Calculated properties

CH3CH2CH2C(a) → CH3CH2CHC(a) + H(a) on the Al-terminated (10-11) face of Ni2Al3
functional: harmonic transition-state theory on optB88-vdW//rev-vdW-DF2
remark: the same calculation in rev-vdW-DF2 missed its lab check on barriers
log10 of the forward rate constant in s⁻¹ (200 °C): 3.1
log10 of the forward rate constant in s⁻¹ (300 °C): 4.8
log10 of the forward rate constant in s⁻¹ (400 °C): 6.1
log10 of the backward rate constant in s⁻¹ (300 °C, per site at unit coverages): 5.7

gaseous MoCl4(PMe3), name: tetrachloro(trimethylphosphine)molybdenum
functional: binary-encounter-Bethe (BEB) theory on Hartree-Fock orbitals with an ωB97M-V threshold
remark: not checked against measurements
total electron-impact ionization cross section at 10 eV: 0.304 Å²
total electron-impact ionization cross section at 12 eV: 0.934 Å²

α-cristobalite SiO2(101) with 4.9 single silanols per nm², band of the O-H stretch of hydrogen-bonded OH bonded to Si (the higher in wavenumber of 2 such; one mode per cell) at the reacting site after the step Hf-O-H* + ZnEt2 → Hf-O-ZnEt* + C2H6 (earlier: HfCl4 binds at O-H and loses Cl as HCl, then H2O replaces the grafted group's Cl with OH, releasing HCl (three times)), 1.6 nm² cell
functional: r²SCAN+rVV10
remark: the product may have lower forms
mean length of the stretching bonds: 0.977 Å
Cartesian force constant between the bond's two atoms (along the bond): 42.7 eV/Å²
hydrogen-bond length from H to O: 1.93 Å

hydroxylated m-HfO2(-111) surface (OH coverage: 2.3 nm⁻² terminal, 2.3 nm⁻² bridging), band of the Mo-O stretch of O bonded to two Hf and Mo (mixed with the symmetric Hf-O stretch of O bonded to two Hf and Mo; one mode per cell) at the reacting site before the step O-MoF5* + H2O → O-MoF4(OH)* + HF (earlier: MoF6 binds at O-H and loses F as HF), lateral cell size 1.3 nm²
functional: r²SCAN+rVV10
remark: such values missed their lab check in r2SCAN+rVV10; other bonds also changed, which the equation doesn't show
harmonic wavenumber: 701 cm-1
harmonic wavenumber with D in place of H: 702 cm-1

CH3CH2OH* → CH2CH2OH* + H* on Ru(0001) precovered with 0.6 cymene nm⁻², 1.59 nm² cell, cymene: p-cymene
functional: optB88-vdW//rev-vdW-DF2
remark: the same calculation in rev-vdW-DF2 missed its lab check on clean surfaces' barriers; any barrier to entering the layer is left out
energy of the transition state relative to the gas-phase reactant: -0.04 eV

interstitial H near the β-Ga2O3(010)/a-SiO2 interface, 1.6 Å into the amorphous SiO2 from interface 2, bonded to 1 O at charge +1, bonded to 1 Ga at charge -1, Fermi level at the VBM of β-Ga2O3, against H2 molecules
functional: DFT (r2SCAN)
remark: one site in one model; its depth differs with its charge; not checked against measurements
formation energy (charge -1): 2.70 eV

rutile TiO2 with 2 Al for Ti and 1 O vacancy in 8 formula units, lowest arrangement found, (101) film strained 50% of the way to the lattice of SnO2, space group P1, the ideal rutile cell's axes
functional: DFT (PBEsol)
remark: not checked against measurements; the film keeps a shear from its dopants' order
lattice constant a: 4.640 Å
lattice constant b: 4.659 Å
lattice constant c: 2.929 Å

rutile titanium dioxide (P42/mnm), F_O–Mg_Ti, charge 0, spin 1/2, about C1 symmetry, nucleus: Ti with 6 O at 1.85 to 2.11 Å, 2.11 Å from the atom with the most spin
functional: DD-PBE0 on HSE06 geometries
remark: this charge is never the stable one
isotropic ⁴⁷Ti hyperfine coupling a: 2.68 MHz
axial ⁴⁷Ti hyperfine coupling b (A∥ = a + 2b): -0.19 MHz
quadrupole coupling eQVzz/h of ⁴⁷Ti: -13.5 MHz
net spin on the atom (in its Voronoi cell): -0.023 electrons

reactant complex of the gas-phase oxidative addition Rh(MeCp) + CH3CH2I → Rh(C2H5)(MeCp)I, spin multiplicity 3
functional: PBE0-D3(BJ)//ωB97X-D3(BJ)
remark: not checked against measurements
enthalpy at 298 K relative to the separated reactants: -101.9 kJ/mol

OsSi (Pm-3m), free-standing 1.78 nm thick (111) film, 21 atomic layers, both faces Si-terminated, 300 K, current along [1-21]
functional: PBEsol + non-self-consistent spin-orbit coupling on rescaled r²SCAN geometries
remark: not checked against measurements
ballistic conductance per width (Fermi level shifted by -0.2 eV): 11.4 G₀/nm
ballistic conductance per width (Fermi level shifted by -0.1 eV): 10.4 G₀/nm
ballistic conductance per width (Fermi level shifted by +0.1 eV): 6.93 G₀/nm
ballistic conductance per width (Fermi level shifted by +0.2 eV): 7.18 G₀/nm

an α-In2Se3-type monolayer of Ga2Se3, in a form with both metals fourfold, on the polar form's lattice
functional: DFT (PBEsol)
remark: not checked against measurements
energy relative to the polar form: 80.33 meV per 5-atom cell

H-decorated N_Si near the (001) Si–Si4O5N2 interface, distance from interface 1 into the Si: 7.3 Å
functional: HISS
remark: one site in one model; the passivant doesn't stay bonded at the defect; not checked against measurements
binding energy (positive if bound) relative to a free H atom (charge 0 before and after): 2.94 eV
binding energy (positive if bound) relative to a free H atom (Fermi level at the VBM of Si): 2.69 eV
binding energy (positive if bound) relative to a free H atom (Fermi level at mid-gap of Si): 2.94 eV
binding energy (positive if bound) relative to a free H atom (Fermi level at the CBM of Si): 2.76 eV

amorphous phase of GeSe2, reaction Se-Se + H2S → Se-SH + H-Se of one molecule with one Se-Se bond, at one 2.34 Å bond picked for a low transition state and for a low product, with the attacked Se bonded to 1 Se and 1 Ge, and the leaving Se to 1 Se and 1 Ge at an angle of 101° to the bond
functional: rev-vdW-DF2 on r²SCAN+rVV10 geometries
remark: the same calculation in r2SCAN+rVV10 missed its lab check on reaction energies; a learned potential made the glass; counted from a lower form of the glass
reaction energy (from the free gas and the empty glass, negative if favourable): -0.04 eV

cubic boron arsenide, Ti_B center, spin state with total moment 0 μB for defect charge +1 and 1 μB for defect charge 0, metastable form of the defect at charge +1
functional: HISS
remark: such values missed their lab check
vertical emission energy if radiative (electron capture at charge +1): 1.85 eV
vertical photoionization energy (electron release from charge 0): 1.94 eV
vertical emission energy if radiative (hole capture at charge 0): 0.21 eV
vertical photoionization energy (hole release from charge +1): 0.30 eV

2-atom Zn cluster on the hydroxylated α-Al2O3(0001) surface (bridging OH density 15.3 nm⁻²), lowest-lying isomer found, unreacted with the support
functional: r²SCAN+rVV10
remark: this method missed its lab check
binding energy per atom against isolated adatoms (positive if bound): 0.01 eV
energy to detach one atom as an isolated adatom: 0.02 eV
energy per atom relative to the bulk metal: 1.40 eV
binding energy per atom against free atoms (positive if bound): 0.28 eV

a-InGaZnO (In:Ga:Zn = 2:3:1), Ga atom (bonded to 5 O at 1.85 to 2.12 Å), defect-free quenched configuration #8
functional: LAK on r²SCAN geometries
remark: such values missed their lab check; a learned potential made the glass
quadrupole coupling C_Q of ⁷¹Ga: -15.0 MHz

a-GaZnO (Ga:Zn = 1:5), Zn atom (bonded to 4 O; 2.92 Å from the defect) at interstitial H (charge -1; as a hydroxyl; nearest metals Zn at 2.5 Å, Zn at 2.6 Å, Zn at 2.7 Å, Zn at 2.8 Å and Zn at 2.9 Å)
functional: DFT (r2SCAN)
remark: such values missed their lab check; a learned potential made the glass; metals trap two of the electrons, and in HSE06 such forms are almost never as stable as charge +1; includes a lasting rearrangement of the glass
quadrupole coupling C_Q of ⁶⁷Zn: 16.2 MHz
field-gradient asymmetry η: 0.36

MoI4(ads) on Mo3Si(110) (Si-term., 3.7 N(CH3)2/nm² preadsorbed), simulation cell of 1.35 nm² in the surface plane
functional: rev-vdW-DF2
remark: the layer rearranges into a higher form than its reference, and a lower one may exist; the search may have missed a lower arrangement of the layer
net Bader charge on the adsorbate: -0.77 e
work function change on adsorption: 1.22 eV
highest harmonic wavenumber of the adsorbate: 237 cm-1

AlNTi2 (P63/mmc), Nb_Ti center
functional: optB86b-vdW on r²SCAN geometries
remark: not checked against measurements
solution energy (against bulk Nb and bulk Ti): 0.85 eV

Al3Pt2 (P-3m1), freestanding 0.63 nm thick membrane with (01-12) surface orientation, made, 9-atomic-layer-thick film
functional: DFT (r2SCAN)
remark: not checked against measurements
excess energy over the bulk crystal (0 K): 0.506 eV/atom
excess energy per nominal surface area (0 K): 1.61 J/m²

KNbO3(001) thin-film capacitor (polar tetragonal P4mm phase) with VN(001) electrodes at zero bias (short circuit), 16 cation planes thick, ending in NbO2 below and KO above, rock-salt VN strained to fit the film, started as one domain, polarized toward the top interface, polarity named as it started, at the interface that the polarization points away from
functional: r²SCAN+rVV10
remark: not checked against measurements; the film split into two opposed domains, so its polarization and field are only means
areal density of contacts from the film's Nb to the electrode's V: 25.4 per nm²
shortest length of contacts from the film's Nb to the electrode's V: 3.11 Å
mean length of contacts from the film's Nb to the electrode's V: 3.12 Å

amorphous phase of Y2Si2O7, one N2 molecule, lowest-energy interstitial site of one cell, centre 2.34 Å from the nearest pristine host atom, shortest contact with the host N···O 2.45 Å
functional: r²SCAN+rVV10
remark: not checked against measurements; a learned potential made the glass
solution energy (from the free gas, negative if bound): 0.48 eV
zero-point correction to the solution energy: 0.07 eV

lone antimony adatom on suspended monolayer 1H-MoTe2 with a molybdenum monovacancy
functional: r²SCAN+rVV10
remark: not checked against measurements; a trap on the path costs more to leave; leaving the opening costs more
barrier to pass through the sheet from where it lands: 0.97 eV

HfZrO4 (Pc), Mg on Hf's site next to Ti on Hf's site, polar orthorhombic phase, Hf and Zr in alternate (001) planes, charge -2
functional: DFT (r2SCAN)
remark: such values missed their lab check, which had only other elements
initial-state Zr 3d binding-energy shift from the perfect crystal (one atom 3.3 Å from the defect's centre): -0.45 eV

adsorbate-free (111) surface of CoSi2 with Si/Co/Si as its top three atomic layers, I atom (bonded to Si and Co of the surface; one of 2 alike) of reacted SiI4 (split into I2Si (on Co and Si) and 2 × I (on Co and Si)), at a coverage of 0.91/nm²
functional: r²SCAN ΔSCF on r²SCAN+rVV10 geometries
remark: not checked against measurements; other products may be lower
core-level I 3d5/2 binding-energy shift (relative to I bonded to Si in gaseous SiI4, after adding the adsorbate-free surface's work function): -1.71 eV
initial-state part of the I 3d5/2 shift (relative to I bonded to Si in gaseous SiI4, after adding the adsorbate-free surface's work function): 0.84 eV
final-state (screening) part of the I 3d5/2 shift (relative to I bonded to Si in gaseous SiI4, after adding the adsorbate-free surface's work function): -2.55 eV

diffusion of the O self-interstitial in bulk rock-salt MgO, charge 0
functional: DFT (PBEsol)
remark: the same calculation in r2SCAN missed its lab check
migration barrier: 1.03 eV

Ni(CH2CHCH2)2 adsorbed on Ni/Si-terminated NiSi(111) precovered with 5.2 CH3 per nm², 1.16 nm² cell
functional: optB88-vdW//rev-vdW-DF2
remark: the same calculation in rev-vdW-DF2 missed its lab check on clean surfaces
adsorption energy (negative if bound): -0.65 eV

reaction H2O* + F* → HF* + OH* on Al/Cu-terminated η2-CuAl(001) (axes b < c < a)
functional: RPBE//rev-vdW-DF2
remark: a lower minimum lies just before the saddle
activation barrier from the separately adsorbed reactants: 1.13 eV

amorphous phase of La2Si2O7, reaction Si-O + NH3 → Si-NH2 + H-O of one molecule with one Si-O bond, for one 1.62 Å Si–O bond chosen for a low-energy transition state, attacked Si bonded to 4 O, leaving O bonded to 1 Si and 2 La at 85° and 125° to that bond
functional: rev-vdW-DF2 on r²SCAN+rVV10 geometries
remark: barely checked against measurements; a learned potential made the glass; other bonds change too; probably about 0.2 eV too low, to judge by coupled cluster on molecules; the search is unsure in glasses with a metal; the highest of 3 saddles; a higher saddle may lie on the way
transition-state energy (relative to the free gas and the empty glass): 0.53 eV

adlayer of EtCp on Al-terminated NiAl(100), simulation cell of 1.49 nm² in the surface plane
functional: rev-vdW-DF2
work function (4.7 per nm²): 3.68 eV
mean Bader charge per adsorbate (4.7 per nm²): -1.30 e

Si-O scission by HF2⁻(aq) in Si(OH)3-OAl(OH)2(H2O) (Al silicate cluster), associative attack at 1 molar etchant, with 3 more water molecules included explicitly
functional: ωB97M-V/SMD//B3LYP-D4
remark: this method missed its lab check; the change with temperature is unreliable; the metal has fewer neighbors than in many solids, so may react far more easily than its film; the metal may hold too few waters; forms with a further bridge, which can be much lower, were left out
Gibbs energy barrier at 80 °C (largest rise from the reactants or any minimum reached first): 63.4 kJ/mol
log10 of the Eyring rate per bond in s⁻¹ (80 °C, 1 mol/L of etchant): 3.5

short-circuited Au/KNbO3/Au heterostructure (tetragonal P4mm film, all layers (001)-oriented), film of 16 cation layers, bottom termination NbO2, top termination KO, face-centred cubic Au electrodes matched to the film lattice, ideal abrupt interfaces, single-domain, P directed away from the bottom interface
functional: TASK on r²SCAN+rVV10 geometries
remark: the same calculation in HSE06 missed its lab check; sensitive to the k-mesh; a band edge is near the Fermi level in r2SCAN+rVV10, so carriers may spill into the film
electron barrier (interface that the polarization points away from): 0.37 eV
electron barrier (interface that the polarization points toward): 1.67 eV
hole barrier (interface that the polarization points away from): 2.08 eV
hole barrier (interface that the polarization points toward): 0.78 eV